Computed values

beta-Ga2O3 (C2/m), interstitial C, net spin 0 μB at charge +2 and 1 μB at charge +1; DD-r²SCAN (remark: one charge is never the lowest (negative U)); mass-weighted displacement ΔQ between the charge states (+2/+1) 2.37 amu^½ Å; largest displacement of an atom between the charge states (+2/+1) 0.15 Å
hydroxylated monoclinic HfO2(-111), with 2.3 terminal OH and 2.3 bridging OH per nm², surface O atom (bonded to Hf, and to Hf of the adsorbate; level with the adsorbate-free surface's top heavy atom) beside the adsorbed product of the step O-H* + O-HfBr3* → (O)2HfBr2* + HBr (earlier: HfBr4 binds at O-H and loses Br as HBr), coverage 0.76 per nm²; PBEsol ΔSCF on r²SCAN+rVV10 geometries (remark: its lab check passed, but had no case like this; the product may have lower forms); core-level O 1s binding energy (from the vacuum level of the adsorbate-free surface, calibrated to one measured line) 534.77 eV; core-level O 1s binding-energy shift (relative to the substrate's own line) -0.58 eV
gas-phase dissociative ionization e⁻ + MoCl5(NHMe) → MoCl4(NHMe) + Cl⁺ + 2 e⁻; B2GP-PLYP-D3(BJ)//ωB97X-D3(BJ) (remark: not checked against measurements); thermochemical threshold energy at 0 K 14.55 eV
Mo (110), bare, reaction [C4H7O]* + Mo(PhEt)2 → [C4H7O]Mo(PhEt)* + PhEt (Mo(PhEt)2 = bis(ethylbenzene)molybdenum) at a full inhibitor layer of butanal (bound by butanal → C4H7O* + ½ H2; 5.9 per nm²), less one molecule per cell,, 1.54 nm² cell, gas at 10 Pa; transition-state theory on optB88-vdW//r²SCAN+rVV10 (remark: not checked against measurements; from a constrained structure, not a true saddle; the true top may be higher; with estimated vibrations); log10 of the rate constant of the reaction from the adsorbed state in s⁻¹ (250 °C) -14.6